First-principles data

| compound | symmetry | system | method | result | experiment |
|---|---|---|---|---|---|
| epsilon-Bi2O3 | Pccn | -1.5% biaxial strain in the (100) plane | r2SCAN meta-GGA | static dielectric constant κ 26.4 | unstrained Bi2O3 (P21/c): static permittivity 18.2 (298 K, at 2 MHz) |
| La2CdCu | P4/mmm | - | DFT-LDA | E_f -0.19 eV/atom | - |